Within r2SCAN+rVV10, melt-quenched amorphous B0.44N0.41H0.08C0.07 (2.928 g/cc) (remark: a learned potential made the glass; the glass is under strong stress; this method failed its lab check; its conductivities tend to be low) is found to have a Allen-Feldman thermal conductivity at 300 K of 1.95 W/(m K) and a thermal diffusivity at 300 K of 0.827 mm²/s.